We ran vdW-DF-cx on Pb2FeCoO6 (Fm-3m) and found that its magnetization M is 0.50 Bohr magnetons per atom.

We ran rVV10 on MoO₃-II (uniaxial strain ∥ [010]: +1.6%) and found that its maximum first-shell Mo–neighbour separation r_max is 1.976 Å and its average transverse strain is -0.764 %.

We ran PBEsol on TiZrSr₂O₆ (I4/m) and found that its min. optical phonon freq. at Γ (imag. as negative) is -34.80 cm^-1.

When Bi₂SrBaSb₂ (Cm) is calculated with PBE, the D(E) averaged from about 0.2 eV below to about 0.2 eV above EF is 0.506 states/eV per atom.

When Cd3SSe2 (Cm) is calculated with PBEsol, the hole conductivity effective mass (directional harmonic mean) is 0.230 m_e.

When Ga4P2AsSb (P-42m) is calculated with r2SCAN (remark: doubtful: it includes the strain energy of another functional's geometry), the E_form is -0.37 eV/atom.

When Mn₂PBr (R3̄m) is calculated with r2SCAN (remark: not the ground state), the D(E) averaged from about 0.2 eV below to about 0.2 eV above EF is 0.487 states/eV per atom, the ⟨vF⟩ is 3.573 10⁵ m/s, the spin polarization P close to the Fermi level is 23.87 % and the maximum site-projected spin moment is 3.186 μ_B.

We ran PBE on AlVNa₂O₄ (C2/m) (AFM, alternating (110) planes) and found that its crystallographic density Dx is 3.810 g/cc and its mean nearest-neighbour distance is 2.073 Å.